- oxygen vacancy (V_O) in the vicinity of the SiO2/Si(001) interface, 0.0 Å into the Si from interface 1, total charge 0, reaction: Si-Si + NH3 → Si-NH2 + H-Si: r²SCAN+rVV10 + transition-state theory with a kT/h prefactor (remark: one path at one site in one model; the bonds that change differ from those named; may include a change elsewhere in the stack; more than one step, with one saddle converged; not checked against measurements) log10 kf (kf in s⁻¹, ZPE-corrected) at 125 °C -10.1, log10 kf (kf in s⁻¹, ZPE-corrected) at 400 °C -0.5, common logarithm of the zero-point-corrected back-reaction rate in s⁻¹ at 125 °C -4.2, common logarithm of the zero-point-corrected back-reaction rate in s⁻¹ at 400 °C 3.0
- bare α-Al2O3(1-102), etch step (*F)2(*O)(*OH)2AlF → the surface without it + AlF3(g) (AlF3 leaving; once the site has reacted with 3 HF), 1.22 nm² cell: RPBE//r²SCAN+rVV10 (remark: not checked against measurements; it's only for a move to another site; other bonds change too) reaction energy to the adsorbed products, before desorption 0.20 eV
- otherwise H-terminated Si(110), band of the Ge-H stretch of GeH3 bonded to Ge (mixed with the Si-H stretch of SiH bonded to three Si; 2 modes per cell) at the reacting site after the step Ge2H6(g) → GeH3* + GeH3* (at two bonded surface atoms (bare Ge and bare Ge)), cell area 1.3 nm²: rev-vdW-DF2 (remark: the product may have lower forms) ω_harm (intensity-weighted mean) 2081 cm⁻¹
- adsorbed Ag monomer on compressively strained Ru(0001) (1.5%, biaxial): RPBE (remark: not checked against measurements) hopping barrier along the easiest diffusion direction 0.051 eV
- α-Ga2O3 (R-3c) with a 3.12% Sb fraction on the Ga sublattice (1.3×10²¹ cm⁻³), periodically doped with neutral impurities, r2SCAN cell parameters from before doping, excluding SOC: LAK on r²SCAN geometries (remark: not checked against measurements; the conduction band edge is ill-defined) energy shift on doping of the lowest component of the split conduction band minimum -1.315 eV, spectral weight (split conduction band edge, lowest level) 32 %, ΔEC on doping, 2nd-lowest sublevel of the split edge 0.404 eV, spectral weight of the second-lowest sublevel of the split CBM 68 %
- clean Mo(110) surface, band of the C-C stretch of CH bonded to two C and Mo (mixed with the bend of CH bonded to two C and Mo; the highest in wavenumber of 3 such; one mode per cell) at the reacting site after the step C5H5* → C5H4* + H* (earlier: Cp is adsorbed alone), cell area 1.1 nm²: rev-vdW-DF2 (remark: the product may have lower forms) average interatomic distance in the bonds that stretch 1.442 Å
- clean (10-10) surface of GaN, In atom (bonded to 3 C, and to N of the surface) of intact adsorbed InMe3, adsorbate coverage of 1.01 per nm²: PBEsol ΔSCF on r²SCAN+rVV10 geometries (remark: its lab check passed, but had no case like this; its calibration, in a metal, may not carry over; at best metastable, as a reacted form is lower) binding energy Eb of the indium 3d5/2 level with respect to the vacuum level of the surface without adsorbates (calibrated to one measured line) 448.66 eV
- the reaction ZrI4* + AlH3* → AlH3I* + ZrI3* on Al-terminated D023-ZrAl3(110): RPBE//rev-vdW-DF2 (remark: this method puts whole depositions too far uphill) ΔE_rxn (species adsorbed separately) 0.25 eV
- amorphous Si3N4 surface with F and NH densities of 4.3 and 4.3 nm⁻², respectively, O atom (in C2H3O2; bonded to C; accepting an H bond from N) of reacted acetic acid (split into C2H3O2 (on Si) and H (on N)), adsorbate coverage of 0.86 per nm²: r²SCAN on r²SCAN+rVV10 geometries (remark: one small patch, and a learned potential made the glass; the surface is metastable, as it has a lower form; other products may be lower) ground-state partial charge on O from Bader analysis -1.23 e, Bader charge on O in the core-hole state, including the charge of the hole -0.69 e, Bader electron gain ΔN of the adsorbate in response to core ionization (overestimates the transferred charge) 0.16
- missing W atom near the interface between an amorphous Al2O3 overlayer and monolayer WSe2, 3.2 Å into monolayer WSe2 from interface 2, site bonded to 6 Se: TASK (remark: one site in one model; includes a wider rearrangement of the stack; the carrier is trapped on other atoms nearby; not converged with the cell's size; a broken-symmetry spin state; the same calculation in HSE06 missed its lab check) -1/-3 transition energy above the valence-band top of single-layer WSe2 1.18 eV
- Pca2₁ Hf0.5Zr0.5O2 with Al on 6.25% and Ta on 6.25% of the cation sites, single-domain (001) epitaxial film at 0% in-plane biaxial strain, single Hf14Zr14Al2Ta2O64 SQS, 1 ∥ long axis, 3 ∥ polarization defined relative to the fluorite phase: DFT-PBEsol (remark: not checked against measurements) substrate-clamped piezoelectric constant d33,f in the out-of-plane direction -4.17 pm/V
- (101) surface of α-cristobalite SiO2 with 4.9 Q³ silanols/nm², band of the bend of CH bonded to two C and Ru (mixed with the C-C stretch of CH bonded to two C and Ru; the 4th highest in wavenumber of 8 such; 2 modes per cell) at the reacting site after the step Ru(chd)(CO)3 → Ru(chd)(CO)2* + CO (chd = 1,3-cyclohexadiene), cell area 1.6 nm²: r²SCAN+rVV10 (remark: such values missed their lab check in r2SCAN+rVV10; the product may have lower forms) ω_harm (intensity-weighted mean) 1100 cm⁻¹, ω_harm (D in place of H) 818 cm⁻¹
- interstitial B at the Σ5 (310)[001] symmetric tilt grain boundary in θ-CuAl2, 1.1 solute atoms per nm²: PBEsol + Landauer transport (remark: the same calculation in r2SCAN missed its lab check on pure metals' clean boundaries; may include another fault beside the boundary; may not be converged) impurity-induced excess boundary resistance (resistance × area) 0.126 fΩ m², specific resistance 0.573 fΩ m², average electron reflection coefficient 35.4 %, Landauer conductance per unit area 0.6181 ×10¹⁵ S/m²
- amorphous indium gallium oxide with an atomic In:Ga ratio of 1:2, O atom (bonded to 3 In and 1 Ga; 3.94 Å from the defect) at an O vacancy (charge +2; the missing O was bonded to 2 In and 1 Ga; nearest metals Ga at 2.1 Å, In at 2.2 Å, In at 2.4 Å, Ga at 2.9 Å and Ga at 3.4 Å): LAK on r²SCAN geometries (remark: such values missed their lab check; a learned potential made the glass; the sign means little, as η is near 1) ¹⁷O QCC (C_Q) 1.46 MHz
- rutile titanium(IV) oxide, Mo-on-Ti substitution (Mo_Ti), charge +1, spin 1/2, about Cs symmetry, nucleus: Ti with 6 O at 1.93 to 2.01 Å, 3.61 Å from the atom with the most spin, mean of 2 alike: DFT-HSE06 (remark: its structure isn't quite that of the measured centre) site spin magnetisation (Voronoi-cell integration) 0.011 electrons, s-projected spin magnetization within the atom's PAW sphere 0.001 electrons, l = 1 component of the spin population in the atom's PAW sphere 0.001 electrons, d-projected spin magnetization within the atom's PAW sphere 0.011 electrons
- clean (010)-oriented α-MoO3 slab, ligand transfer O* + CH3COCl → O-CO(CH3)* + Cl*, which hands Cl to a top Mo atom (originally bonded to 6 O), 1.29 nm² surface cell: transition-state theory on ωB97M-V//r²SCAN+rVV10 (remark: not checked against measurements; the slab may be too thin) log10 of the rate in s⁻¹ at which a free site reacts over the barrier with the gas at 1 Torr, 150 °C -14.4, log10 of the rate in s⁻¹ at which a free site reacts over the barrier with the gas at 1 Torr, 250 °C -11.5, log10 of the rate in s⁻¹ at which a free site reacts over the barrier with the gas at 1 Torr, 350 °C -9.5, log10 of the rate coefficient in s⁻¹ for crossing the activation barrier from the adsorbed state, 150 °C -6.9, log10 of the rate coefficient in s⁻¹ for crossing the activation barrier from the adsorbed state, 250 °C -3.3, log10 of the rate coefficient in s⁻¹ for crossing the activation barrier from the adsorbed state, 350 °C -0.8
- amorphous indium zinc oxide with an atomic In:Zn ratio of 5:1, O atom (of a hydroxyl; neighbours In at 2.24 Å (which has 6 O), In at 2.37 Å (6 O), In at 2.46 Å (6 O); H at 0.971 Å; 0.97 Å from the defect) at interstitial H (charge +1; as a hydroxyl; nearest metals In at 2.7 Å, Zn at 2.7 Å, In at 2.8 Å, In at 2.9 Å and In at 3.2 Å): LAK ΔSCF on r²SCAN geometries (remark: a learned potential made the glass; includes a lasting rearrangement of the glass; without the cell's charged background, about 0.2 eV higher per unit of positive charge) XPS chemical shift ΔEb of the O 1s level relative to its mean in the defect-free film 1.78 eV
- amorphous InGaZnO_x (In/Ga/Zn molar ratio 1/2/1), O atom (neighbours Zn at 1.94 Å (which has 4 O), Ga at 1.99 Å (4 O), In at 2.10 Å (4 O), Zn at 2.11 Å (5 O); 2.41 Å from the defect) at an O vacancy (charge +2; the missing O was bonded to 1 In, 1 Ga and 1 Zn; nearest metals Zn at 2.5 Å, In at 2.8 Å, Ga at 2.9 Å, Ga at 3.2 Å and Zn at 3.3 Å): DFT-r2SCAN (remark: not checked against measurements; a learned potential made the glass; without the cell's charged background, about 0.2 eV higher per unit of positive charge; with the core hole its sign may differ) O 1s BE shift (initial state only) vs. mean O BE of the defect-free film 0.75 eV, O 1s BE shift (initial state only, same atom, defective minus pristine) 0.65 eV
- the reaction TiCpCl3* → Ti(cyclo[CCHCHCHCH])Cl3* + H* on Al-terminated γ-TiAl(110) precovered with 17.5 Al per nm², 1.37 nm² cell: optB88-vdW//rev-vdW-DF2 (remark: the same calculation in rev-vdW-DF2 missed its lab check on clean surfaces' barriers; the barrier may be too low, as DFT didn't follow the whole path; the saddle is mainly another motion than the bond's breaking; it binds differently on the clean surface) coverage-induced shift of the transition-state energy from its clean-surface value, both relative to the gas phase -0.25 eV
- monoclinic zirconium oxide (P2_1/c, #14), Mg-C pair (Mg_Zr–C_O), charge -2, on the O site with 3 Zr at 2.05 to 2.16 Å, atom: O with 2 Zr at 2.01 to 2.14 Å and 1 Mg at 2.06 Å, 2.1 Å from the defect: HSE06 ΔSCF on r²SCAN geometries (remark: such values missed their lab check) O 1s binding energy shift with respect to the corresponding site in the pristine bulk -0.79 eV, ΔEB(O 1s) relative to the perfect-crystal O site average -1.04 eV
- bare Pd(111) surface, ordered monolayer of the phosphonic acid C10H6F17O3P (R-PO(OH)2 → RPO3H* + ½ H2, R = 1H,1H,2H,2H-perfluorodecyl), areal density 3.05 nm⁻², 1-molecule supercell: rev-vdW-DF2 (remark: this kind of calculation missed its lab check; r2SCAN+rVV10's magnetism here may be an artefact; such tilts were far too large) off-normal tilt of the molecular chains 46 °
- wurtzite aluminium nitride, Au-on-Al substitution (Au_Al), charge state 0, 2 unpaired spins, defect concentration 1e20 cm⁻³, isotropic average: r²SCAN + T-matrix and Boltzmann transport (remark: this method missed its lab check; leaves out scattering by the defect's spin or reorientation; rough, as its electronic state depends on the k-points) κ_lat(200 K) 108 W/m·K, κ_lat(400 K) 81.0 W/m·K, κ_lat(600 K) 62.8 W/m·K
- BAs (F-43m), under a constant hydrostatic tension of 2 GPa, in tension along [111], other stresses relaxed, stress and strain counted from the hydrostatic state: DFT-r2SCAN volume strain εV in tension at ε = 14.1% 12.8 %, volume strain εV in tension at ε = 15% 13.8 %, volume strain εV in tension at ε = 16.2% 14.9 %, volume strain εV in tension at ε = 17.5% 16.1 %
- nickel monoaluminide (Pm-3m, #221), He diffusing interstitially, helium pressure of 1 bar, dilute limit assumed, ignoring compound formation: RPBE + harmonic transition-state theory on rescaled r²SCAN geometries and vibrations (remark: not checked against measurements; rough, as the barrier is comparable to kT) log₁₀ of the permeability Φ (atoms m⁻¹ s⁻¹) at 100 °C -49.4, log₁₀ of the permeability Φ (atoms m⁻¹ s⁻¹) at 400 °C -19.9, log₁₀ of the permeability Φ (atoms m⁻¹ s⁻¹) at 800 °C -6.2
- zirconium disilicide (Cmcm, #63), unsupported (010) film with a thickness of 2.48 nm, made, 16 atomic layers, Si termination top and bottom, bulk-truncated d12(Si–Zr) = 2.14 Å: RPBE on rescaled r²SCAN geometries N(EF) 0.379 states/(eV atom)
- Cl at an interstitial site in amorphous Ga-Zn oxide (Ga:Zn = 1:2 at. ratio): DD-PBE0 (remark: a learned potential made the glass; not checked against measurements; a lower hop is often missed; one hop doesn't show how mobile it is) site-to-site standard deviation of the lowest single-hop migration barrier of Cl in charge state -1 0.39 eV
- Ge dangling bond with three Ge back-bonds in the near-interface region of Ge(001) covered by GeO2, 1.5 Å into the Ge from interface 2, total charge 0, reaction: Ge-H + HF → Ge-F + H2: DFT-r2SCAN (remark: one path at one site in one model; the reactants have a lower arrangement; only H's modes are counted; not checked against measurements) ZPE correction to Ea,fwd with ordinary hydrogen (protium) -0.107 eV, zero-point correction to the forward migration or reaction barrier for ²H -0.076 eV, zero-point contribution to the barrier of the back reaction with hydrogen -0.011 eV, ZPE(transition state) − ZPE(final state) for deuterium -0.008 eV, zero-point energy contribution to ΔE of reaction, with hydrogen -0.096 eV, ΔE_ZPE (reaction, D) -0.068 eV
- solid Mn(C5H4I)(CO)3 (C5H4I has SMILES Ic1cc[cH-]c1), crystal of discrete molecules, P212121, 4 f.u. per primitive cell: rev-vdW-DF2 (remark: this method missed its lab check on differences between like compounds; melting and decomposition are ignored; this method overstates metal-organics' vapor pressures, on average over tenfold; a very soft mode may overstate the entropy and pressure; this functional's sublimation energies depend on the pseudopotentials) log₁₀(P_sat/Pa) at 0 °C -0.8, log₁₀(P_sat/Pa) at 25 °C 0.6, log₁₀(P_sat/Pa) at 50 °C 1.8, log₁₀(P_sat/Pa) at 100 °C 3.7, temperature at which the vapour pressure of the solid reaches 1 Torr 330 K
- 2×1-reconstructed (100) face of germanium with one hydrogen atom chemisorbed on every dimer atom, band of the C-H stretch of CH3 bonded to N (the higher in wavenumber of 2 such; one mode per cell) at the reacting site after the step Ge-H* + Hf(NEtMe)4 → Ge-NEtMe* + HfH(NEtMe)3, cell area 1.3 nm²: DFT-PBEsol (remark: the product may have lower forms) average interatomic distance in the bonds that stretch 1.107 Å
- a shorted capacitor of polar (Pca21) Hf0.5Zr0.5O2 (001) between Ta-ended TaN(111) electrodes, 8 cation planes thick, ordered alloy, rock-salt TaN strained to fit the film, abrupt single-domain model, polarization counted from cubic fluorite, with 1/2 N added for each outermost cation at its top interface, polarized away from the top interface, planes counted from the interface that the polarization points away from: r²SCAN+rVV10 (remark: not checked against measurements; an electrode reconstructed) average Bader charge of the cations in cation plane 1 2.53 e, average Bader charge of the cations in cation plane 2 2.67 e, average Bader charge of the cations in cation plane 3 2.67 e, average Bader charge of the cations in cation plane 4 2.67 e, average Bader charge of the cations in cation plane 5 2.67 e, average Bader charge of the cations in cation plane 6 2.67 e
- amorphous In-Ga-Zn oxide (In:Ga:Zn = 10:1:1), O atom (bonded to 3 In at 2.07 to 2.15 Å), defect-free, quenched sample 6: r²SCAN with semicore states (remark: such values missed their lab check; a learned potential made the glass) ¹⁷O QCC (C_Q) 2.92 MHz
- hexagonal lanthanum(III) oxide, vacancy-Al pair (V_O–Al_La), charge -1, spin 1/2, on the O site with 4 La at a mean 2.39 Å, about Cs symmetry, nucleus: La with 7 O at 2.36 to 2.77 Å, 4.01 Å from the atom with the most spin, mean of 2 alike: PBEsol on HSE06 geometries (remark: hardly checked against measurements for such a metal; the orbital term is left out, and may be large; the isotropic part lacks core polarization) A_iso(¹³⁹La) 8.29 MHz, anisotropic HF constant b of ¹³⁹La (defined by A∥ = a + 2b) 0.26 MHz